Calculated properties

Calculations on O_N (site 2 of 2) in MgNSc₃ (P1) (1 in 6) with HSE yield a near-Fermi-level density of states (DOS, window half-width ≈ 0.4 eV) of 0.595 states/eV per atom.
With r²SCAN+SOC, we obtain for Ga₃PdSc₄ (Pmm2) a near-Fermi-level density of states (DOS, window half-width ≈ 0.4 eV) of 0.694 states/eV per atom.
With r²SCAN+SOC, we obtain for In_Au in AgAu₂Pd₉ (P4/mmm) (25% In) a near-Fermi-level density of states (DOS, window half-width ≈ 0.4 eV) of 0.972 states/eV per atom.
With GGA-PBEsol, we obtain for Mg_In in Hf₃In₃Ti₂ (P6₃/mcm) (16.7% Mg) a near-Fermi-level density of states (DOS, window half-width ≈ 0.4 eV) of 1.168 states/eV per atom.
Calculations on MgPd₄Ti₂Zn (R-3m) with r²SCAN+SOC yield a near-Fermi-level density of states (DOS, window half-width ≈ 0.4 eV) of 0.771 states/eV per atom.
Calculations on Pt_Au (site 2 of 4) in AgAu₄Cu₂Sn₅ (P3m1) (1 in 12) with HSE yield a near-Fermi-level density of states (DOS, window half-width ≈ 0.4 eV) of 0.316 states/eV per atom.
With vdW-DF, we obtain for a neutral Sn interstitial in CoSn8 (P31m) (27-atom cell) a near-Fermi-level density of states (DOS, window half-width ≈ 0.4 eV) of 0.452 states/eV per atom.
With HSE, we obtain for Cd_Al in Al₃RhSc₃Si₂ (P-62m) (1 in 9) a near-Fermi-level density of states (DOS, window half-width ≈ 0.4 eV) of 0.236 states/eV per atom.
Calculations on neutral Ga_Y in Ga₄IrNi₃Y₂ (P-4m2) (30-atom cell) with GGA-PBEsol yield a near-Fermi-level density of states (DOS, window half-width ≈ 0.4 eV) of 0.527 states/eV per atom.
Calculations on SrPdIn3Ga (Cm) with GGA-PBEsol yield a near-Fermi-level density of states (DOS, window half-width ≈ 0.4 eV) of 0.379 states/eV per atom, a shear modulus (VRH average) of 27.42 GPa, a polycrystalline Young's modulus (Hill) of 71.35 GPa, a maximum phonon frequency at Γ (simulation cell) of 198.5 1/cm, a formation energy referenced to the Cmcm phases of SrPdIn₄ and SrPdGa₄ of 6.752 meV per atom and a Poisson's ratio from the Hill-averaged bulk and shear moduli of 0.301.
Calculations on a neutral Al-on-Au antisite in Sr2AuAl (R3m) (52-atom cell) with GGA-PBEsol yield a near-Fermi-level density of states (DOS, window half-width ≈ 0.4 eV) of 0.843 states/eV per atom.
With r²SCAN, we obtain for La₂LiMg₄Pt (Pm) a near-Fermi-level density of states (DOS, window half-width ≈ 0.4 eV) of 0.604 states/eV per atom.
With optB88-vdW, we obtain for neutral V_W (site 1 of 2) in S₈TaW₃ (Imm2) (24-atom cell) a near-Fermi-level density of states (DOS, window half-width ≈ 0.4 eV) of 0.384 states/eV per atom.
With optB88-vdW, we obtain for a neutral La-on-Pt antisite (4-fold site) in La2Pt3InGe4 (P-4m2) (30-atom cell) a near-Fermi-level density of states (DOS, window half-width ≈ 0.4 eV) of 0.400 states/eV per atom.
Calculations on AgCu₄Ga₃Y₂ (P-4m2) with HSE yield a near-Fermi-level density of states (DOS, window half-width ≈ 0.4 eV) of 0.437 states/eV per atom.
Calculations on Zn_Ni (next to 2 Ir and 10 Ni) in IrNi₇ (Fm-3m) (1 in 28) with r²SCAN yield a near-Fermi-level density of states (DOS, window half-width ≈ 0.4 eV) of 1.140 states/eV per atom, a degree of spin polarisation around EF of -55.32 %, a net spin magnetization integrated over the cell of 20.95 μ_B and a maximum site-projected spin moment of 0.874 μ_B.